We ran LAK ΔSCF on r²SCAN geometries on the metal atom (of those within 4 Å) whose 1s level changes most at interstitial H (charge +1) in underdense amorphous InGaZnO₄ of density 4.75 g/cm³ (remark: not checked against measurements; a learned potential made the glass; some sites aren't minima in HSE06; some sites include a lasting rearrangement of the glass) and found that its scatter (1σ) of the core-level Zn 2p binding-energy shift (over 12 sites where that is Zn) is 0.31 eV.
When a metal with a share of the trapped electrons at an O vacancy holding one H (charge -1; with two electrons trapped on metals) in amorphous In-Zn oxide (In:Zn = 1:1) is calculated with HSE06 ΔSCF on r²SCAN geometries (remark: not checked against measurements; a learned potential made the glass; most sites may ionize in a larger cell; most sites are probably less stable than at charge +1), the scatter (1σ) of the core-level Zn 2p binding-energy shift (over 7 sites where that is Zn) is 0.34 eV.
When the nearest metal to an H on metal at an O vacancy holding one H (charge +1) in amorphous oxide with a metal composition of In:Ga:Zn = 3:1:2 is calculated with LAK ΔSCF on r²SCAN geometries (remark: not checked against measurements; a learned potential made the glass; some sites include a lasting rearrangement of the glass), the scatter (1σ) of the core-level Zn 2p binding-energy shift (over 9 sites where that is Zn) is 0.18 eV.